YCo$_{4}$Ga (F$\bar{4}$3m), under uniaxial strain of -1% in the [001] direction by PBEsol -> mean atomic volume 13.2 Å^3/atom